monoclinic Ca3TeO6 [No. 14]
functional: hybrid DFT (HSE06)
computed E_gap: 5.54 eV

zincblende MgSe, temperature: 300
functional: Boltzmann equation in PET-MAD, on a structure that the potential relaxed and DFT didn't
mean lattice thermal conductivity κ_L at 300 K (BTE, machine learning potential): 24.65 W/m·K
lattice contribution to the thermal conductivity at 300 K, maximum over all directions (Boltzmann transport, machine-learnt potential): 24.65 W/m·K
phonon thermal conductivity κ_ph in the direction where it is lowest, from the Boltzmann equation with an ML potential at 300 K: 24.65 W/m·K
anisotropy factor κ_lat(max)/κ_lat(min) at T = 300 K from the BTE with MLIP force constants: 1.00
MLIP-BTE average κ_lat at 300 K with no isotope scattering: 27.47 W/m·K
avg. phonon linewidth/frequency (300 K, BTE, ML potential): 0.67 %

tetragonal HfW7 [No. 123]
functional: DFT (r2SCAN)
shear modulus G: 128 GPa
Young's modulus: 335 GPa

tetragonal Ca4CdIn3 [No. 139]
functional: DFT (r2SCAN)
mass density: 4.55 g/cc
energy above the lowest-energy combination of other phases: 3 meV atom⁻¹
cohesive energy per atom: 2.61 eV atom⁻¹
DOS at the Fermi level: 0.50 per eV per atom

hexagonal Nb2SiC [No. 194], spin-orbit: if heavy
functional: phonons alone in r²SCAN, at 300 K
resistivity due to phonon scattering at 300 K, calculated with the r2SCAN functional and any correction for spin-orbit interaction: 18.67 μΩ cm
electron MFP at 300 K (r²SCAN, incl. SOC correction if any): 9.1 nm

monoclinic Ca5P8 (131) [No. 12]
functional: DFT (r2SCAN)
surface energy γ: 0.64 J/m2

orthorhombic BaZn2O3 (010) [No. 71]
functional: r²SCAN+rVV10
surface energy γ: 1.02 J/m2

tetragonal AgCu2PSe4 [No. 121]
functional: hybrid DFT (HSE06)
volume per atom: 22.1 Å^3/atom

tetragonal Pt2SeS [No. 115]
functional: r²SCANh
volume per atom: 20.0 Å^3/atom

Cs3Na2Cl5 [Immm]
functional: a photodiode's simulation (drift-diffusion, with HSE06's gap and AMSET on r²SCAN's bands)
remark: for evenly absorbed light, since the calculation absorbs none
saturation photocurrent per unit area: 47.5 A/cm²

orthorhombic MgCrB4 [No. 55]
functional: DFT (r2SCAN)
volume per atom: 9.0 Å^3/atom

hexagonal Zn2InGaO5 [No. 194]
functional: hybrid DFT (HSE06)
formation energy: -1.69 eV atom⁻¹

tetragonal Zn3Mn9O16 [No. 115]
functional: r²SCAN+rVV10
remark: the magnetic order is undecided
largest local moment: 3.89 μB
saturation magnetization: 0.19 T
E(lowest non-FM order) − E(FM): -77 meV per magnetic atom

trigonal BaMnTeO6 [No. 149], start: r²SCAN
functional: G0W0 from r²SCAN
QP gap E_g from r2SCAN-based G0W0: 4.30 eV
smallest direct QP gap between same-spin bands from single-shot GW on r2SCAN: 4.36 eV
exchange splitting of the conduction band minimum from G0W0 on top of r2SCAN: 0.00 eV
energy separation between the spin-up and spin-down valence band maxima in single-shot GW starting from r2SCAN: 0.00 eV

orthorhombic ThRhCd2 [No. 63]
functional: DFT (r2SCAN)
magnetic moment: 0.00 μ_B/atom

Cd4ZnTe5 [R3m]
functional: Boltzmann transport with scattering in proportion to the density of states (r²SCAN's bands fitted to HSE06's, with spin-orbit coupling)
thermoelectric power for 10²¹ holes/cm³ at 600 K assuming a relaxation time inversely proportional to the density of states: 21 uV/K

Sc2AgSi2 [P4/mbm], (100) surface
functional: DFT-PBEsol
surface energy γ: 1.65 J/m2

orthorhombic Ac3BiO7 [No. 63], temperature: 300
functional: hybrid DFT (HSE06)
HSE06 BTE lattice thermal conductivity κ_L in the best-conducting direction at 300 K: 3.00 W/m·K
direction-averaged LTC in the isotopically pure limit at 300 K (phonon BTE at the HSE06 level): 2.25 W/m·K
proportion of heat-carrying phonon scattering due to 4-phonon interactions at 300 K (Peierls-Boltzmann equation, HSE06 hybrid functional): 21.9 %
thermal-conductivity-weighted median phonon mean free path at 300 K from HSE06 BTE calculations: 22.4 nm
lattice thermal conductivity along the a axis at 300 K from the Boltzmann transport equation with HSE06: 1.72 W/m·K
lattice thermal conductivity κ_b at 300 K from HSE06 BTE calculations: 2.02 W/m·K

cubic HgTe (100) [No. 216]
functional: DFT (r2SCAN)
ionization potential: 5.11 eV
experiment: HgTe (F-43m): ionisation energy 5.5 eV (photoelectric threshold)

Sn2Sb2Te5 [P-3m1]
functional: r²SCAN+rVV10
mass density: 6.39 g/cc
energy above the lowest-energy combination of other phases: 2 meV atom⁻¹
cohesive energy per atom: 2.98 eV atom⁻¹

Pd3S4 [Fd-3m]
functional: linear response in r²SCAN
dimensionless e-ph coupling constant: 0.21

trigonal BaMg2Sb2 [No. 164]
functional: the Wannier-Mott model (on r²SCAN's masses and permittivity)
remark: by the Wannier-Mott model
computed binding energy of the exciton associated with the optical gap: 0.06 eV

monoclinic Ba3CuZn3 [No. 12]
functional: DFT (r2SCAN)
hyperbolic bandwidth: 0.00 eV
CIE 1976 a,b chroma: 10
color coordinate L*: 81.5
colour coordinate a*: -1
CIELAB b*: 10
lowest plasma energy ħω_p over all polarisations: 1.88 eV

tetragonal ZnBeO2 [No. 122]
functional: r²SCAN+rVV10
formation energy: -2.31 eV atom⁻¹

monoclinic Er3ScS6 [No. 11]
functional: r²SCAN+rVV10
lattice thermal conductivity along the most conductive direction at 300 K (BTE, r2SCAN): 4.79 W/m·K

Sn2P2S6 [P21/c]
functional: r²SCAN+rVV10
lattice thermal conductivity along the most conductive direction at 300 K (BTE, r2SCAN): 0.60 W/m·K

orthorhombic TaCoB2 (001) [No. 62], no spin
functional: DFT (r2SCAN)
surface energy γ: 3.04 J/m2

tetragonal NbV2P [No. 86]
functional: DFT (r2SCAN)
volume per atom: 14.1 Å^3/atom

tetragonal Bi2O2Se (001) [No. 139]
functional: r²SCAN+rVV10
surface energy γ: 0.67 J/m2

tetragonal Cd4TeS3 [No. 121], temperature: 300, bands: hse06, carriers: electrons, doping: 19
functional: strained cells' stresses (r²SCAN+rVV10)
longitudinal (P-wave) modulus fed into AMSET: 77 GPa

orthorhombic La5Sn2Bi2 [No. 64]
functional: DFT-PBEsol
mass density: 7.61 g/cc
energy above the lowest-energy combination of other phases: -18 meV atom⁻¹
DOS at the Fermi level: 1.09 per eV per atom

tetragonal Ag2CdGeTe4 [No. 82]
functional: perturbation theory (r²SCAN)
optical dielectric constant (AMSET input): 11.8